Relaxed structures from a DFT study of B on Mg's site next to B on Mg's site in MgO (Fm-3m)

They can include metastable forms, forms that only their symmetry keeps from distorting, and reference structures, such as a clean host or a free molecule. Many lattices were held, and may come from another functional. Learned potentials proposed many of the starting structures, and made any amorphous part.

A supercell with the defect (2 B, 78 Mg and 80 O atoms, charge -1, net moment 1 μB), relaxed in HSE06:
160
Lattice="4.2038 8.4076 -8.4076 8.4076 8.4076 4.2038 8.4076 -8.4076 4.2038" pbc="T T T"
O 6.331 6.299 -6.275
Mg 8.417 6.308 -6.286
Mg 4.157 6.369 -6.281
Mg 8.408 10.51 -6.296
Mg 6.245 8.386 -6.219
B 12.066 0.555 -4.205
O 12.473 2.002 -4.203
O 8.383 2.118 -4.207
Mg 10.387 2.252 -4.206
O 2.102 4.188 -4.182
Mg 4.186 4.209 -4.2
O 6.295 4.196 -4.197
Mg 8.373 4.224 -4.206
O 10.501 4.236 -4.207
Mg 12.594 4.231 -4.2
Mg 6.288 6.302 -4.184
O 8.41 6.303 -4.201
Mg 10.509 6.315 -4.205
O 6.329 8.408 -4.152
Mg 8.405 8.413 -4.203
O 10.51 8.403 -4.213
O 8.396 10.504 -4.219
Mg 10.511 10.509 -4.214
O 10.534 12.501 -4.215
Mg 12.563 12.654 -4.208
O 4.213 6.275 -4.128
Mg 10.524 12.7 -2.178
O 8.442 0.01 -2.121
Mg 10.573 -0.044 -2.077
O 2.068 2.063 -2.075
Mg 4.188 2.083 -2.098
O 6.299 2.087 -2.096
Mg 8.41 2.092 -2.089
O 10.501 2.125 -2.074
O 14.681 2.069 -2.123
O 4.187 4.171 -2.077
Mg 6.296 4.186 -2.095
O 8.405 4.191 -2.116
Mg 10.508 4.206 -2.078
O 12.604 4.177 -2.115
Mg 14.714 4.201 -2.091
O 6.305 6.291 -2.102
Mg 8.41 6.29 -2.119
O 10.522 6.299 -2.118
Mg 12.617 6.306 -2.106
O 14.699 6.302 -2.12
O 8.421 8.408 -2.138
Mg 10.527 8.413 -2.123
O 12.621 8.409 -2.117
Mg 14.723 8.402 -2.098
Mg 8.426 10.545 -2.138
O 10.521 10.507 -2.112
Mg 12.605 10.525 -2.118
O 14.713 10.514 -2.101
O 12.619 12.647 -2.121
Mg 14.702 12.616 -2.093
Mg 12.587 2.044 -2.013
Mg 16.894 6.315 -2.046
O 12.613 0.004 -1.783
O 8.427 6.277 -0.069
Mg 8.405 8.402 -0.131
O 10.545 8.409 -0.058
Mg 6.335 -2.104 -0.02
O 8.401 -2.103 0.019
Mg 10.511 -2.103 0.035
O 2.002 -0.137 0.004
Mg 4.244 -0.019 0
O 6.316 -0.002 -0.007
Mg 8.422 -0.007 0.005
Mg 2.072 2.067 0.007
O 4.162 2.056 0.006
Mg 6.307 2.105 0.012
O 8.402 2.108 0.012
Mg 10.5 2.1 0.023
Mg 14.718 2.114 0.017
Mg 4.202 4.194 0.019
O 6.297 4.179 -0.011
Mg 8.396 4.212 0.004
O 10.509 4.206 0.004
Mg 12.613 4.203 0.009
O 14.703 4.197 -0.011
Mg 16.892 4.285 -0.013
Mg 6.308 6.301 -0.029
Mg 10.507 6.303 -0.016
O 12.615 6.303 -0.016
Mg 14.711 6.307 -0.012
O 16.702 6.336 -0.011
Mg 12.613 8.413 -0.018
O 14.697 8.427 -0.003
Mg 16.853 8.363 -0.006
O 19.054 8.707 -0.003
Mg 10.506 10.52 -0.039
O 12.605 10.517 -0.001
Mg 14.707 10.504 -0.001
O 10.48 0.017 0.074
Mg 12.593 -0.008 0.13
O 12.607 2.133 0.058
O 8.413 8.413 1.781
O 6.326 6.326 1.962
Mg 16.904 6.323 2.027
Mg 10.451 8.385 2.015
O 4.208 -4.2 2.102
Mg 6.313 -4.196 2.075
O 8.402 -4.23 2.119
Mg 10.495 -4.227 2.11
O 6.307 -2.101 2.103
Mg 8.408 -2.103 2.105
O 10.498 -2.117 2.131
Mg 12.603 -2.126 2.13
O 4.184 -0.008 2.089
Mg 6.313 0.002 2.101
O 8.4 -0.001 2.119
Mg 10.493 0.006 2.131
O 12.6 0.002 2.138
Mg 14.713 0.006 2.1
O 6.302 2.085 2.086
Mg 8.396 2.116 2.114
O 10.501 2.118 2.119
Mg 12.61 2.121 2.119
O 14.717 2.12 2.097
O 4.199 4.198 2.096
O 8.414 4.24 2.119
Mg 10.501 4.215 2.096
O 12.615 4.219 2.113
Mg 14.735 4.226 2.081
O 16.83 4.23 2.079
O 10.537 6.304 2.076
Mg 12.625 6.31 2.077
O 14.707 6.319 2.103
Mg 8.361 6.37 2.077
O 12.588 8.404 2.113
Mg 14.729 8.399 2.088
Mg 6.315 4.283 2.16
O 18.941 6.331 2.242
O 14.692 0.016 4.139
O 16.821 2.138 4.14
O 10.469 -4.254 4.211
O 8.405 -2.104 4.202
Mg 10.517 -2.107 4.22
O 12.593 -2.117 4.199
Mg 8.415 0.005 4.206
O 10.516 0.001 4.215
Mg 12.623 -0.009 4.212
O 8.425 2.096 4.202
Mg 10.505 2.109 4.208
O 12.612 2.106 4.205
Mg 14.722 2.1 4.18
O 10.53 4.189 4.208
Mg 12.646 4.181 4.201
O 14.724 4.211 4.191
Mg 16.834 4.217 4.175
Mg 10.663 6.188 4.205
O 12.649 6.303 4.208
O 8.708 6.444 4.204
B 8.962 7.863 4.204
Mg 16.793 2.044 6.215
O 12.643 0.01 6.32
Mg 14.778 -0.046 6.279
Mg 12.615 2.096 6.294
O 14.708 2.13 6.276
